Calculated properties

Within r²SCAN, ScSi3 on amorphous ZrO2 (remark: a learned potential made the glass; this method failed a lab check: effective work function on HfO₂) is found to have an effective work function of 3.82 eV. Within r²SCAN, the a-Al$_2$O$_3$/platinum manganese interface (remark: a learned potential made the glass; this method failed a lab check: effective work function on HfO₂) is found to have an effective work function of 4.83 eV. the a-HfO$_2$/hafnium monosilicide interface was studied in r²SCAN (remark: a learned potential made the glass; this method failed a lab check: effective work function on HfO₂), where its effective work function equals 3.58 eV. the a-Al$_2$O$_3$/Ti$_3$Pd interface was studied in r²SCAN (remark: a learned potential made the glass; this method failed a lab check: effective work function on HfO₂), where its effective work function equals 3.83 eV. the a-Al$_2$O$_3$/Mo$_3$Ti interface was studied in r²SCAN (remark: a learned potential made the glass; this method failed a lab check: effective work function on HfO₂), where its effective work function equals 3.90 eV. Within r²SCAN, the a-HfO$_2$/La$_3$Ir interface (remark: a learned potential made the glass; this method failed a lab check: effective work function on HfO₂) is found to have an effective work function of 3.29 eV. the a-ZrO$_2$/AlTc interface was studied in r²SCAN (remark: a learned potential made the glass; this method failed a lab check: effective work function on HfO₂), where its effective work function equals 3.93 eV. Within r²SCAN, Al on amorphous ZrO2 (remark: a learned potential made the glass; this method failed a lab check: effective work function on HfO₂) is found to have an effective work function of 3.62 eV. Within r²SCAN, the a-ZrO$_2$/CoZr interface (remark: a learned potential made the glass; this method failed a lab check: effective work function on HfO₂) is found to have an effective work function of 3.69 eV. Within r²SCAN, the a-SiO$_2$/Ga$_3$Ti interface (remark: a learned potential made the glass) is found to have an effective work function of 4.26 eV, a work function of the parted electrode of 4.36 eV and a unrelaxed work of separation of 0.098 J/m². Within r²SCAN, the a-Al$_2$O$_3$/ScTi interface (remark: a learned potential made the glass; this method failed a lab check: effective work function on HfO₂) is found to have an effective work function of 3.54 eV. Within r²SCAN, AlBe on amorphous SiO2 (remark: a learned potential made the glass) is found to have an effective work function of 3.86 eV, a work function of the parted electrode of 4.14 eV and a unrelaxed work of separation of 1.15 J/m². the a-ZrO$_2$/CoMn interface was studied in r²SCAN (remark: a learned potential made the glass; this method failed a lab check: effective work function on HfO₂), where its effective work function equals 4.26 eV. Within r²SCAN, AlSi3 on amorphous HfO2 (remark: a learned potential made the glass; this method failed a lab check: effective work function on HfO₂) is found to have an effective work function of 3.43 eV. the a-ZrO$_2$/AlCo interface was studied in r²SCAN (remark: a learned potential made the glass; this method failed a lab check: effective work function on HfO₂), where its effective work function equals 3.98 eV. the a-ZrO$_2$/Sn$_3$Mo interface was studied in r²SCAN (remark: a learned potential made the glass; this method failed a lab check: effective work function on HfO₂), where its effective work function equals 4.30 eV. Within r²SCAN, PbSn on amorphous HfO2 (remark: a learned potential made the glass; this method failed a lab check: effective work function on HfO₂) is found to have an effective work function of 4.12 eV. W3Pt on amorphous ZrO2 was studied in r²SCAN (remark: a learned potential made the glass; this method failed a lab check: effective work function on HfO₂), where its effective work function equals 4.19 eV. Within r²SCAN, HfTi on amorphous Al2O3 (remark: a learned potential made the glass; this method failed a lab check: effective work function on HfO₂) is found to have an effective work function of 3.79 eV. Ru3Cr on amorphous ZrO2 was studied in r²SCAN (remark: a learned potential made the glass; this method failed a lab check: effective work function on HfO₂), where its effective work function equals 4.33 eV. CuTi on amorphous HfO2 was studied in r²SCAN (remark: a learned potential made the glass; this method failed a lab check: effective work function on HfO₂), where its effective work function equals 3.70 eV. the a-ZrO$_2$/Ga$_3$Cu interface was studied in r²SCAN (remark: a learned potential made the glass; this method failed a lab check: effective work function on HfO₂), where its effective work function equals 3.92 eV. Within r²SCAN, the a-ZrO$_2$/Mo$_3$V interface (remark: a learned potential made the glass; this method failed a lab check: effective work function on HfO₂) is found to have an effective work function of 3.95 eV. BaNi on amorphous SiO2 was studied in r²SCAN (remark: a learned potential made the glass), where its effective work function equals 2.81 eV and its work function of the parted electrode equals 2.30 eV.